DFT results

We ran HSE06 hybrid DFT on cobalt(II) oxide (CoO) [Cmc21, no. 36] (remark: doubtful: it relaxed to a cell whose proportions differ from the given one's by over 8%) and found that its calculated E_g is 2.2 eV. When SrSbAs [P3m1, no. 156] is calculated with HSEsol, the calculated E_g is 0.0 eV. We ran GW (G0W0 from r2SCAN) on Zn3CdTe4 [R3m, no. 160] (+4.5% strain applied along the [11-20] axis) and found that its calculated E_g is 2.0 eV. We ran SCAN+rVV10 on TlCs2Cl3 [Immm, no. 71] ((001) biaxial strain, ε = -0.75%) and found that its calculated E_g is 4.3 eV. When rutile-type zirconia [P42/mnm, no. 136] is calculated with HSE12s, the calculated E_g is 5.5 eV. Experimentally, ZrO2 (phase not stated) has a band gap of 5.8 eV (gate oxide). We ran HSE06 hybrid DFT on MgCs2Br4 [I4/mmm, no. 139] and found that its calculated E_g is 4.9 eV. We ran r2SCAN meta-GGA on GeSi5C6 [P3m1] and found that its calculated E_g is 2.0 eV. When Cs2GeCl5I [I4mm, no. 107] ((110) biaxial strain, ε = +1.5%) is calculated with HISS, the calculated E_g is 2.6 eV. We ran HSE06 hybrid DFT on Hg2Mg2S3Se [R3m, no. 160] ((11-20) biaxial strain, ε = -1%) and found that its calculated E_g is 1.1 eV. When Mo3TiZr2N6 [P312, no. 149] is calculated with DFT-LDA, the calculated E_g is 0.0 eV. When InLi2Cl3 [Immm, no. 71] is calculated with r2SCAN meta-GGA, the calculated E_g is 3.2 eV. When Sr4Sb2O [I4mm] (-2% uniaxial strain along [001]) is calculated with DFT (PBEsol), the calculated E_g is 0.9 eV.